DFT results

Calculations on TaMo₇Ga₄C₄ in C2/m, No. 12 (dopants close together) with r²SCAN yield a shortest distance between the two Ta atoms of 3.027 Å.
With r²SCAN, we obtain for TaTi₇Ru₆Cu₂ in Pmmm, No. 47 (intermediate pair) a shortest distance between the two Ta atoms of 4.338 Å.